Relaxed structures from a DFT study of interstitial H in amorphous In-Sn-Zn oxide (In:Sn:Zn = 4:1:1)

They can include metastable forms and reference structures, such as a clean host or a free molecule. Learned potentials proposed many of the starting structures, and made any amorphous part.

A periodic cell (HIn40O90Sn10Zn10, charge -1), relaxed in HSE06:
151
Lattice="12.444 0 0 0 12.444 0 0 0 12.444" pbc="T T T"
O 10.354 8.914 0.295
In 3.79 11.445 0.263
In 0.345 1.942 0.419
O 6.097 7.409 0.431
In 7.077 3.102 0.726
O 3.684 9.44 0.747
In 11.555 10.74 0.692
O 9.854 5.813 0.877
O 11.275 0.372 1.025
Zn 10.411 3.957 0.991
In 4.811 5.751 1.036
O 0.59 6.869 0.955
In 1.561 5.029 1.133
O 7.355 10.6 1.083
In 2.084 8.246 1.174
In 7.935 6.475 1.295
O 8.999 2.687 1.372
In 5.679 9.255 1.423
O 12.24 3.699 1.625
O 0.824 9.983 1.553
In 3.82 1.964 1.712
Zn 8.996 9.643 1.654
O 1.724 1.347 1.927
O 5.909 1.881 1.85
O 3.495 4.056 1.858
O 6.757 4.869 1.998
O 4.974 11.427 2.012
In 6.796 0.028 2.07
O 3.517 6.936 2.093
O 7.862 8.221 2.359
O 10.478 10.364 2.71
O 8.687 0.246 2.976
Zn 10.712 0.062 3.058
Zn 8.842 2.24 3.22
O 1.344 5.203 3.271
O 1.701 8.243 3.475
O 5.492 9.139 3.534
Sn 1.002 10.097 3.563
O 2.621 11.219 3.6
O 3.76 1.164 3.686
In 12.295 3.693 3.695
O 0.091 11.95 3.691
Sn 1.811 0.652 3.81
O 10.742 2.311 3.835
O 5.693 6.54 3.872
In 3.092 4.272 3.984
O 8.264 6.18 4.062
In 3.788 7.626 4.053
Sn 6.653 4.745 4.172
In 4.61 11.004 4.18
O 5.002 3.58 4.337
Sn 7.086 7.961 4.258
Zn 10.249 9.243 4.329
O 6.386 12.316 4.254
Zn 0.581 6.687 4.395
O 1.552 2.665 4.509
O 7.704 3.023 4.53
O 11.188 7.576 4.641
O 8.284 9.521 4.782
In 8.298 11.667 4.868
In 5.242 1.615 5.089
O 11.769 5.059 5.128
O 10.216 0.021 5.181
O 3.296 5.936 5.204
In 9.858 5.867 5.311
O 3.705 9.236 5.481
O 0.658 9.932 5.553
O 1.41 0.32 5.846
In 10.228 2.077 5.854
O 6.828 5.003 6.146
In 11.815 11.48 6.108
O 4.626 12.01 6.082
O 1.183 7.135 6.336
O 6.59 8.016 6.281
O 10.48 9.793 6.28
O 9.672 4.102 6.508
O 3.47 2.05 6.597
Sn 1.484 2.299 6.604
In 11.572 8.029 6.742
O 11.993 2.446 6.754
O 9.452 7.297 6.87
In 2.078 8.969 6.875
Zn 4.985 8.965 6.94
O 6.141 1.877 6.992
In 7.751 3.337 7.008
O 8 11.386 6.964
O 1.539 4.242 7.053
Zn 11.9 4.461 7.143
Sn 2.714 5.876 7.138
In 8.397 9.17 7.245
In 2.967 12.301 7.291
O 8.903 1.548 7.386
O 4.43 4.935 7.655
In 6.187 6.247 7.673
In 6.133 12.233 7.701
O 3.629 7.624 7.793
O 11.28 12.254 7.943
O 11.511 6.195 8.024
In 4.485 2.919 8.178
O 5.71 10.229 8.159
O 0.333 8.853 8.346
O 2.546 10.48 8.27
O 1.575 1.143 8.383
Sn 9.293 12.275 8.468
O 7.646 4.818 8.631
In 9.393 6.282 8.756
O 7.637 7.625 8.762
O 4.309 0.27 8.938
O 9.436 10.26 8.92
O 12.072 3.375 9.211
O 1.994 5.892 9.157
In 12.026 1.271 9.269
O 5.916 2.839 9.639
In 0.195 7.095 9.58
O 7.463 12.333 9.554
In 4.379 10.548 9.712
O 3.093 3.049 9.841
O 5.508 6.112 9.873
O 10.022 1.006 9.982
In 1.174 10.054 9.972
In 1.259 4.167 10.162
In 10.479 4.172 10.347
In 3.421 7.049 10.262
O 10.573 7.698 10.316
In 2.717 0.977 10.368
Zn 7.202 1.623 10.396
Sn 6.668 4.54 10.391
O 4.686 8.63 10.418
In 6.585 7.85 10.634
Sn 9.999 9.595 10.732
O 1.628 8.185 10.795
O 2.676 11.261 10.861
O 0.722 1.023 11.016
O 12.167 5.548 11.013
O 11.882 10.398 11.024
O 7.945 9.338 11.093
O 8.005 3.273 11.232
H 8.717 5.855 11.263
O 5.496 11.136 11.426
Zn 3.685 3.811 11.549
O 7.792 6.057 11.471
Sn 7.453 11.255 11.533
O 9.486 11.332 11.781
O 10.95 2.809 11.88
O 3.243 5.772 11.96
In 9.727 1.093 12.134
O 1.727 3.509 12.116
O 5.517 4.177 12.104
O 7.581 0.736 12.253
O 3.692 1.051 12.279
In 11.261 7.007 12.375

A periodic cell (HIn40O90Sn10Zn10, charge -1), relaxed in r2SCAN:
151
Lattice="12.444 0 0 0 12.444 0 0 0 12.444" pbc="T T T"
In 10.933 6.898 0.151
H 9.102 7.581 0.232
O 10.545 9.097 0.246
In 3.748 11.379 0.245
In 0.42 1.899 0.408
O 6.042 7.375 0.409
In 11.709 10.795 0.627
In 7.065 3.119 0.783
O 0.498 6.791 0.783
O 3.697 9.392 0.812
In 4.837 5.702 1.045
In 2.033 8.173 0.998
O 7.396 10.565 1.044
O 11.325 0.351 1.071
Zn 10.479 3.817 1.121
In 1.532 4.99 1.055
In 7.985 6.449 1.167
O 8.973 2.572 1.375
In 5.73 9.216 1.411
O 9.925 5.573 1.456
O 0.93 9.995 1.518
O 12.365 3.556 1.64
Zn 9.048 9.537 1.605
In 3.881 1.851 1.712
O 3.466 3.955 1.776
O 1.813 1.234 1.909
O 4.99 11.542 1.932
In 6.88 0.019 1.96
O 6.717 4.915 2.005
O 5.961 1.919 2.055
O 3.421 6.824 2.062
O 7.761 8.226 2.369
O 10.459 10.323 2.746
O 8.733 0.245 2.94
Zn 10.726 12.419 3.041
Zn 8.795 2.238 3.236
O 1.282 5.208 3.212
O 1.603 8.157 3.43
O 5.412 9.204 3.526
Sn 1.002 10.038 3.568
O 2.615 11.19 3.605
In 12.271 3.716 3.723
O 0.098 11.92 3.703
Sn 1.839 0.63 3.827
O 3.846 1.097 3.77
O 10.666 2.411 3.797
In 3.041 4.274 3.898
O 5.609 6.572 3.978
In 3.683 7.585 4.01
In 4.63 11.159 4.034
O 8.18 6.226 4.229
O 6.45 12.327 4.218
Sn 6.641 4.85 4.34
Sn 7.017 8.03 4.252
O 4.964 3.73 4.373
Zn 0.556 6.669 4.42
Zn 10.249 9.254 4.363
O 1.557 2.653 4.52
O 7.551 2.995 4.488
O 11.178 7.579 4.672
In 5.63 1.798 4.757
O 8.271 9.524 4.836
In 8.363 11.636 4.819
O 10.24 0.073 5.154
O 11.813 5.065 5.218
O 3.106 5.887 5.204
In 9.886 5.936 5.343
O 3.582 9.06 5.488
O 0.703 9.892 5.588
In 10.153 2.101 5.813
O 1.384 0.267 5.865
In 11.866 11.52 6.078
O 4.66 11.564 6.144
O 6.442 8.142 6.248
O 10.529 9.891 6.244
O 9.607 4.102 6.424
O 6.803 5.03 6.432
O 1.084 7.078 6.406
O 3.418 1.919 6.62
Sn 1.446 2.244 6.631
Zn 5.027 9.498 6.64
O 11.954 2.444 6.672
O 6.129 1.828 6.832
In 11.549 8.111 6.799
O 9.437 7.464 6.857
In 2.09 8.876 6.932
O 8.013 11.45 6.912
Zn 11.719 4.401 7.213
Sn 2.558 5.799 7.159
In 3.003 12.264 7.247
In 7.791 3.403 7.331
In 8.187 9.232 7.288
O 8.888 1.588 7.415
O 1.442 4.114 7.4
O 4.276 4.849 7.574
In 5.765 6.49 7.609
In 6.154 12.266 7.646
O 3.622 7.436 7.897
O 11.266 12.261 7.952
In 4.593 2.87 8.06
O 11.384 6.139 8.111
O 5.912 10.195 8.189
O 2.622 10.421 8.272
O 1.526 1.111 8.434
O 0.376 8.751 8.43
Sn 9.281 12.286 8.432
O 7.487 7.611 8.701
In 9.366 6.613 8.797
O 4.361 0.232 8.895
O 9.39 10.295 8.88
O 8.681 4.646 9.097
O 6.449 3.057 9.163
O 11.881 3.291 9.238
O 1.837 5.861 9.275
In 11.989 1.155 9.375
O 7.434 12.373 9.527
O 5.563 5.975 9.728
In 4.443 10.452 9.665
O 3.285 2.952 9.787
In 1.322 3.904 9.817
In 0.051 7.001 9.762
O 9.899 1.117 9.991
In 1.193 10.003 9.972
In 3.4 6.998 10.229
O 10.493 7.841 10.157
In 2.783 0.904 10.334
Zn 7.502 1.69 10.28
In 10.239 3.889 10.431
Sn 6.906 4.62 10.414
O 4.72 8.537 10.4
In 6.638 7.749 10.706
Sn 10.013 9.695 10.711
O 2.71 11.202 10.829
O 1.612 8.152 10.927
O 11.889 10.6 10.887
O 0.781 0.946 11.044
O 11.479 5.529 11.044
O 7.95 9.363 11.03
O 8.177 3.227 11.29
O 7.874 6.065 11.369
O 5.461 11.063 11.413
Zn 3.686 3.813 11.513
Sn 7.409 11.261 11.477
O 9.44 11.417 11.725
O 1.668 3.548 11.9
O 3.322 5.741 11.941
O 10.964 2.694 11.974
O 5.593 4.036 11.98
O 3.741 1.018 12.244
O 7.477 0.741 12.276
In 9.679 1.052 12.268

A periodic cell (HIn40O90Sn10Zn10, charge -1), relaxed in HSE06:
151
Lattice="12.444 0 0 0 12.444 0 0 0 12.444" pbc="T T T"
In 11.104 6.886 0.053
O 10.721 8.947 0.085
In 3.808 11.34 0.218
In 0.405 1.889 0.417
O 6.003 7.384 0.382
H 8.883 7.944 0.438
In 11.686 10.712 0.628
In 7.083 3.175 0.82
O 0.627 6.775 0.777
O 3.691 9.376 0.841
O 11.336 0.298 1.044
In 4.852 5.7 1.035
O 7.337 10.509 1.007
Zn 10.46 3.831 1.118
In 1.558 4.942 1.061
In 7.975 6.513 1.128
O 9.932 5.654 1.219
In 2.076 8.154 1.253
O 8.973 2.579 1.369
In 5.707 9.154 1.501
Zn 8.964 9.404 1.493
O 12.344 3.561 1.637
O 0.886 9.954 1.611
In 3.888 1.843 1.7
O 3.483 3.945 1.78
O 1.801 1.265 1.928
O 4.999 11.533 1.939
In 6.885 12.439 1.927
O 5.972 1.893 1.978
O 6.742 4.968 2.004
O 3.528 6.825 2.158
O 7.593 8.191 2.447
O 10.386 10.258 2.572
O 8.713 0.214 2.915
Zn 10.687 12.311 2.981
Zn 8.799 2.2 3.225
O 1.306 5.192 3.204
O 1.645 8.164 3.487
O 5.353 9.208 3.61
Sn 1.042 10.05 3.635
O 2.626 11.22 3.634
In 12.295 3.72 3.728
O 0.084 11.907 3.721
Sn 1.848 0.652 3.826
O 3.857 1.118 3.761
O 10.61 2.568 3.821
In 3.063 4.268 3.896
In 4.649 11.202 4.034
O 5.618 6.554 4.137
In 3.718 7.555 4.115
O 6.458 12.359 4.229
O 8.192 6.237 4.316
Sn 6.993 8.033 4.335
Zn 10.188 9.259 4.256
O 4.987 3.738 4.371
Sn 6.671 4.852 4.408
O 1.574 2.655 4.524
O 7.545 2.994 4.476
Zn 0.575 6.646 4.484
O 11.173 7.617 4.673
In 5.646 1.813 4.773
O 8.236 9.551 4.805
In 8.363 11.642 4.844
O 10.205 0.165 5.092
O 11.806 5.093 5.186
O 3.057 5.852 5.224
In 9.91 5.985 5.409
O 3.541 9.03 5.552
O 0.712 9.914 5.618
O 1.4 0.282 5.846
In 10.134 2.165 5.81
In 11.864 11.618 6.002
O 10.535 10.033 6.051
O 4.658 11.561 6.153
O 6.425 8.159 6.309
O 9.592 4.146 6.457
O 6.8 5.008 6.491
O 1.075 7.066 6.461
Sn 1.451 2.236 6.644
O 11.969 2.463 6.6
Zn 5.001 9.523 6.642
O 3.413 1.91 6.654
In 11.501 8.298 6.72
O 6.122 1.829 6.851
O 9.444 7.599 6.882
O 8.004 11.469 6.927
In 2.062 8.853 6.969
Zn 11.756 4.404 7.174
Sn 2.551 5.777 7.183
In 3.001 12.257 7.255
O 8.907 1.617 7.433
In 7.806 3.41 7.394
O 1.438 4.098 7.387
In 8.05 9.255 7.416
O 4.27 4.834 7.575
In 5.739 6.466 7.65
In 6.153 12.28 7.662
O 3.612 7.397 7.923
O 11.256 12.3 7.894
In 4.595 2.876 8.072
O 11.337 6.107 8.054
O 5.939 10.199 8.188
O 2.632 10.406 8.274
O 1.523 1.065 8.423
O 0.291 8.826 8.355
Sn 9.289 12.3 8.419
O 7.465 7.565 8.714
In 9.363 6.614 8.751
O 9.428 10.301 8.838
O 4.358 0.202 8.899
O 8.71 4.652 9.144
O 6.449 3.067 9.188
O 11.897 3.226 9.244
O 1.839 5.808 9.266
In 12.006 1.095 9.39
O 7.458 12.372 9.523
In 0.045 7.004 9.602
O 5.589 5.941 9.748
In 4.442 10.437 9.654
O 3.271 2.93 9.791
In 1.291 3.893 9.866
In 1.182 10.015 9.946
O 9.948 1.018 10.017
O 10.487 7.812 10.088
In 3.347 7.016 10.247
In 2.794 0.885 10.349
Zn 7.435 1.671 10.335
In 10.283 3.888 10.426
Sn 6.943 4.627 10.443
O 4.712 8.52 10.365
In 6.62 7.74 10.716
O 1.55 8.126 10.73
Sn 10.054 9.67 10.656
O 11.894 10.647 10.845
O 2.717 11.181 10.829
O 7.962 9.358 10.914
O 0.806 0.975 11.047
O 11.578 5.511 10.965
O 8.168 3.216 11.305
O 7.888 6.097 11.388
O 5.481 11.079 11.36
Zn 3.711 3.845 11.473
Sn 7.432 11.208 11.466
O 9.467 11.308 11.788
O 1.683 3.535 11.918
O 3.34 5.747 11.948
O 10.951 2.677 11.971
O 5.614 4.052 11.993
In 9.7 1.003 12.247
O 7.533 0.673 12.253
O 3.732 0.971 12.262

A periodic cell (HIn40O90Sn10Zn10, charge -1), relaxed in r2SCAN:
151
Lattice="12.444 0 0 0 12.444 0 0 0 12.444" pbc="T T T"
O 10.308 8.903 0.315
In 3.746 11.482 0.295
In 0.37 1.932 0.432
O 6 7.418 0.478
In 7.087 3.038 0.629
O 3.657 9.474 0.745
In 2.067 8.209 0.828
In 11.546 10.718 0.783
Zn 10.444 3.935 1.006
O 9.886 5.765 1.009
O 0.536 6.846 0.985
O 11.307 0.364 1.077
In 4.81 5.707 1.095
In 7.926 6.433 1.085
O 7.353 10.599 1.071
In 1.575 5.046 1.19
O 9.026 2.636 1.305
In 5.646 9.287 1.423
O 12.272 3.674 1.646
O 0.822 9.882 1.553
In 3.832 1.957 1.733
Zn 8.951 9.597 1.671
O 1.749 1.256 1.904
O 5.924 1.875 1.85
O 3.494 4.048 1.872
O 6.772 4.82 1.923
O 3.384 6.905 2.007
O 4.965 11.404 2.029
In 6.787 0.013 2.078
O 7.867 8.122 2.324
O 10.424 10.339 2.729
O 8.709 0.213 2.927
Zn 10.739 0.123 3.089
Zn 8.836 2.213 3.14
O 1.338 5.16 3.34
O 5.467 9.069 3.526
O 1.655 8.126 3.592
Sn 0.998 9.976 3.574
O 2.606 11.129 3.6
O 3.761 1.068 3.68
In 12.273 3.663 3.721
O 0.07 11.861 3.697
Sn 1.802 0.57 3.799
O 10.736 2.253 3.799
O 5.633 6.434 3.776
In 3.086 4.216 4.036
In 3.72 7.567 3.993
Sn 6.661 4.645 4.131
O 4.997 3.48 4.237
O 8.211 6.11 4.158
Sn 7.045 7.854 4.209
In 4.598 10.944 4.194
O 6.394 12.253 4.246
Zn 10.26 9.187 4.291
Zn 0.54 6.641 4.418
O 1.533 2.594 4.495
O 7.753 2.954 4.476
O 11.164 7.529 4.663
O 8.25 9.438 4.782
In 8.323 11.629 4.812
In 5.245 1.559 5.071
O 10.2 0.032 5.195
O 11.729 4.996 5.19
O 3.335 5.891 5.244
In 9.831 5.835 5.383
O 3.728 9.178 5.492
O 0.654 9.879 5.601
O 1.382 0.257 5.849
In 10.11 2.11 5.825
O 6.665 4.798 6.141
In 11.844 11.505 6.084
O 4.617 11.945 6.084
O 10.487 9.795 6.234
O 6.545 7.874 6.289
O 1.17 7.103 6.372
O 3.439 2.013 6.563
Sn 1.435 2.259 6.593
O 9.61 4.073 6.594
O 11.921 2.34 6.764
In 11.592 8.027 6.76
O 6.141 1.785 6.946
O 9.454 7.302 6.905
In 2.111 8.938 6.884
Zn 5.019 8.954 6.938
O 8.024 11.355 6.927
O 1.432 4.199 7.044
Sn 2.63 5.805 7.145
In 8.474 9.198 7.056
In 7.687 3.343 7.249
Zn 11.807 4.389 7.235
In 2.964 12.285 7.291
O 8.87 1.537 7.441
In 5.927 6.143 7.534
O 4.288 4.789 7.688
In 6.156 12.198 7.675
O 3.676 7.531 7.81
O 11.305 12.189 7.979
O 11.499 6.196 8.058
In 4.511 2.766 8.209
O 5.709 10.21 8.175
O 2.583 10.455 8.295
O 1.563 1.129 8.387
O 0.375 8.828 8.403
Sn 9.31 12.242 8.458
O 7.682 5.178 8.561
O 4.326 0.355 8.926
In 9.426 6.407 8.873
O 7.802 8.037 8.852
O 9.482 10.255 8.94
In 11.992 1.292 9.235
O 12.029 3.401 9.193
O 1.943 5.87 9.177
O 6.311 3.005 9.288
H 7.997 8.82 9.408
O 7.46 12.333 9.533
In 0.186 7.079 9.637
O 5.492 6.17 9.743
In 4.382 10.561 9.731
O 3.143 3.028 9.857
O 9.962 1.045 9.983
In 1.171 10.062 9.998
Zn 7.491 1.718 10.237
In 1.227 4.132 10.2
In 3.452 7.007 10.185
O 10.593 7.733 10.33
In 2.694 0.982 10.377
In 10.387 4.15 10.39
Sn 6.809 4.705 10.37
O 4.637 8.649 10.472
In 6.492 7.813 10.81
Sn 10.025 9.64 10.781
O 1.655 8.19 10.925
O 2.663 11.283 10.868
O 0.693 1.048 10.997
O 12.12 5.524 11.038
O 7.902 9.387 11.05
O 11.903 10.417 11.096
O 8.149 3.362 11.161
O 7.817 6.208 11.354
Zn 3.704 3.83 11.547
O 5.466 11.162 11.453
Sn 7.428 11.319 11.516
O 9.473 11.364 11.815
O 10.998 2.797 11.89
O 3.285 5.777 11.93
O 5.571 4.144 11.984
O 1.758 3.513 12.14
O 7.574 0.821 12.186
In 9.763 1.085 12.18
O 3.706 1.081 12.273
In 11.194 6.963 12.408

A periodic cell (HIn40O90Sn10Zn10, charge -1), relaxed in HSE06:
151
Lattice="12.444 0 0 0 12.444 0 0 0 12.444" pbc="T T T"
O 10.334 8.899 0.297
In 3.761 11.43 0.272
In 0.35 1.922 0.423
O 6.01 7.435 0.502
In 7.071 3.071 0.663
O 3.635 9.435 0.769
In 11.539 10.718 0.757
O 0.575 6.842 0.943
Zn 10.423 3.936 0.983
O 9.898 5.784 0.967
O 11.283 0.355 1.053
In 1.54 5.006 1.143
In 4.813 5.705 1.072
In 7.936 6.437 1.097
O 7.336 10.569 1.066
In 2.068 8.208 1.191
O 9.004 2.641 1.305
In 5.628 9.273 1.461
O 12.251 3.66 1.638
O 0.797 9.935 1.6
In 3.813 1.945 1.714
Zn 8.956 9.583 1.657
O 5.903 1.849 1.799
O 3.475 4.034 1.837
O 1.719 1.301 1.927
O 6.76 4.852 1.937
O 4.962 11.38 2.025
In 6.777 0 2.067
O 3.488 6.889 2.108
O 7.908 8.097 2.361
O 10.426 10.339 2.719
O 8.681 0.199 2.938
Zn 10.718 0.091 3.079
Zn 8.841 2.202 3.145
O 1.324 5.169 3.289
O 1.697 8.196 3.503
O 5.503 9.08 3.56
Sn 1.004 10.05 3.601
O 2.615 11.178 3.618
O 3.758 1.111 3.672
In 12.271 3.658 3.71
O 0.075 11.907 3.718
Sn 1.807 0.615 3.811
O 10.725 2.265 3.816
O 5.667 6.448 3.868
In 3.076 4.236 3.985
In 3.778 7.566 4.07
O 4.98 3.51 4.238
Sn 6.657 4.652 4.158
O 8.22 6.1 4.194
Sn 7.077 7.852 4.243
In 4.602 10.953 4.202
O 6.381 12.259 4.241
Zn 10.256 9.191 4.293
O 7.7 2.945 4.434
Zn 0.557 6.647 4.398
O 1.539 2.626 4.501
O 11.184 7.539 4.656
O 8.252 9.441 4.818
In 8.299 11.635 4.828
In 5.245 1.586 5.064
O 10.183 0.023 5.19
O 11.731 5.004 5.157
O 3.29 5.88 5.226
In 9.847 5.83 5.387
O 3.718 9.185 5.493
O 0.66 9.908 5.587
O 1.393 0.286 5.849
In 10.132 2.094 5.839
In 11.828 11.51 6.087
O 4.608 11.967 6.075
O 6.669 4.766 6.162
O 10.502 9.791 6.236
O 1.182 7.119 6.334
O 6.543 7.853 6.316
O 3.44 2.022 6.58
Sn 1.446 2.271 6.6
O 9.601 4.058 6.558
O 11.943 2.383 6.72
In 11.597 8.016 6.743
O 6.138 1.785 6.943
O 9.474 7.295 6.904
In 2.098 8.948 6.892
O 8.023 11.362 6.939
Zn 5.013 8.928 6.952
O 1.457 4.207 7.051
Sn 2.638 5.819 7.141
In 8.518 9.211 7.086
Zn 11.835 4.396 7.206
In 7.7 3.332 7.257
In 2.967 12.3 7.292
O 8.876 1.545 7.443
In 5.964 6.123 7.55
O 4.299 4.815 7.667
In 6.145 12.203 7.669
O 3.637 7.551 7.791
O 11.283 12.237 7.945
O 11.52 6.193 8.034
In 4.504 2.8 8.196
O 5.679 10.232 8.156
O 0.351 8.843 8.348
O 2.566 10.473 8.276
O 1.56 1.134 8.385
Sn 9.301 12.262 8.473
O 7.685 5.154 8.575
O 7.846 8.029 8.844
O 4.318 0.341 8.929
In 9.444 6.385 8.869
O 9.495 10.281 8.944
O 12.053 3.364 9.194
O 1.97 5.851 9.165
In 12.008 1.265 9.266
O 6.269 3.014 9.299
H 8.015 8.78 9.447
O 7.455 12.334 9.536
In 0.204 7.078 9.594
O 5.497 6.166 9.747
In 4.378 10.553 9.718
O 3.15 3.012 9.857
O 10.001 1 9.996
In 1.175 10.042 9.978
In 1.239 4.128 10.163
In 3.42 7.032 10.221
Zn 7.358 1.694 10.291
O 10.61 7.74 10.315
In 2.703 0.966 10.38
In 10.425 4.163 10.362
Sn 6.807 4.699 10.381
O 4.653 8.64 10.446
In 6.484 7.798 10.83
O 1.638 8.169 10.78
Sn 10.041 9.637 10.767
O 2.671 11.259 10.851
O 0.712 1.026 11.01
O 12.147 5.532 11.015
O 7.91 9.366 11.026
O 11.912 10.414 11.079
O 8.072 3.323 11.193
O 7.78 6.197 11.382
O 5.474 11.142 11.435
Zn 3.695 3.854 11.53
Sn 7.434 11.283 11.517
O 9.47 11.333 11.813
O 10.976 2.792 11.874
O 3.287 5.782 11.95
O 5.558 4.16 11.996
O 1.733 3.506 12.105
O 7.575 0.767 12.195
In 9.738 1.084 12.161
O 3.669 1.023 12.292
In 11.223 6.966 12.373

A periodic cell (In40O90Sn10Zn10), relaxed in r2SCAN:
150
Lattice="12.444 0 0 0 12.444 0 0 0 12.444" pbc="T T T"
O 10.292 8.868 0.27
In 3.692 11.436 0.277
In 0.371 1.914 0.422
O 6.031 7.407 0.396
O 3.615 9.415 0.721
In 11.515 10.701 0.731
In 7.075 3.083 0.758
O 0.572 6.795 0.815
O 11.309 0.351 1.076
Zn 10.446 3.914 1.082
In 1.591 4.996 1.127
In 4.859 5.701 1.073
O 9.902 5.75 1.086
In 7.938 6.445 1.106
O 7.332 10.593 1.075
In 2.033 8.195 1.159
O 9.002 2.649 1.4
In 5.63 9.258 1.354
O 12.306 3.653 1.626
O 0.793 9.94 1.574
In 3.835 1.913 1.706
Zn 8.944 9.602 1.65
O 3.511 4.01 1.835
O 1.748 1.277 1.911
O 5.915 1.895 1.942
O 6.746 4.886 1.989
O 4.927 11.441 1.99
In 6.78 0.013 2.055
O 3.479 6.866 2.084
O 7.856 8.137 2.313
O 10.421 10.374 2.674
O 8.688 0.265 2.936
Zn 10.714 0.131 3.063
Zn 8.776 2.252 3.239
O 1.348 5.196 3.262
O 1.673 8.185 3.48
O 5.443 9.103 3.475
Sn 0.972 10.048 3.594
O 2.589 11.191 3.588
O 3.761 1.147 3.71
In 12.294 3.705 3.706
O 0.051 11.926 3.741
Sn 1.802 0.63 3.819
O 10.719 2.344 3.773
In 3.108 4.247 3.97
O 5.655 6.489 3.98
In 3.759 7.588 4.041
In 4.592 10.999 4.14
O 8.223 6.173 4.206
Sn 7.063 7.957 4.201
O 6.38 12.295 4.233
Zn 10.234 9.266 4.286
O 5.022 3.606 4.428
Sn 6.686 4.755 4.36
Zn 0.589 6.661 4.424
O 1.553 2.659 4.519
O 7.714 3.014 4.61
O 11.212 7.611 4.619
O 8.258 9.527 4.729
In 8.317 11.666 4.823
In 5.288 1.606 5.066
O 10.185 0.105 5.17
O 11.804 5.07 5.172
O 3.204 5.909 5.213
In 9.905 5.929 5.348
O 3.666 9.223 5.454
O 0.661 9.902 5.602
In 10.141 2.146 5.8
O 1.398 0.293 5.863
In 11.84 11.578 6.06
O 4.628 11.922 6.09
O 6.51 8.094 6.219
O 10.475 9.934 6.173
O 6.868 5.012 6.446
O 1.153 7.132 6.396
O 9.675 4.127 6.517
O 3.459 2.025 6.613
Sn 1.461 2.295 6.617
O 11.95 2.362 6.724
In 11.574 8.189 6.701
O 9.467 7.486 6.798
Zn 4.984 9.173 6.84
In 2.102 8.95 6.898
O 7.991 11.419 6.931
O 6.155 1.835 6.967
O 1.412 4.203 7.22
Zn 11.755 4.404 7.198
Sn 2.618 5.822 7.15
In 8.261 9.239 7.193
In 7.804 3.363 7.323
In 2.978 12.308 7.295
O 8.928 1.572 7.442
O 4.321 4.87 7.615
In 5.849 6.435 7.611
In 6.133 12.245 7.7
O 3.735 7.526 7.769
O 11.408 6.206 8.028
O 11.282 12.189 7.994
In 4.594 2.892 8.172
O 5.774 10.22 8.187
O 2.599 10.453 8.284
O 1.554 1.14 8.404
O 0.327 8.861 8.363
Sn 9.288 12.258 8.45
In 9.403 6.646 8.736
O 7.537 7.661 8.675
O 4.337 0.3 8.949
O 9.414 10.249 8.89
O 8.727 4.711 9.138
O 6.494 3.116 9.216
O 11.908 3.348 9.184
O 1.927 5.878 9.214
In 11.99 1.232 9.261
In 0.123 7.071 9.582
O 7.446 12.358 9.551
O 5.641 6.014 9.742
In 4.38 10.516 9.722
O 3.198 3.03 9.808
O 9.906 1.112 10.001
In 1.137 10.055 9.982
In 1.185 4.083 10.073
O 10.519 7.746 10.244
Zn 7.554 1.721 10.269
In 3.383 7.041 10.29
In 2.722 0.978 10.354
In 10.276 3.904 10.398
O 4.697 8.57 10.377
Sn 6.992 4.691 10.454
In 6.617 7.807 10.654
Sn 9.951 9.633 10.739
O 1.578 8.159 10.803
O 2.644 11.258 10.847
O 11.801 5.454 10.912
O 0.712 1.037 10.996
O 11.842 10.417 11.042
O 7.902 9.395 11.051
O 8.231 3.292 11.307
O 7.955 6.216 11.392
Zn 3.743 3.857 11.474
O 5.438 11.079 11.468
Sn 7.396 11.305 11.519
O 9.451 11.37 11.804
O 10.964 2.744 11.963
O 1.723 3.531 12.022
O 5.638 4.105 11.974
O 3.331 5.749 11.954
O 7.526 0.795 12.239
O 3.699 1.048 12.256
In 9.706 1.062 12.267
In 11.142 6.922 12.374
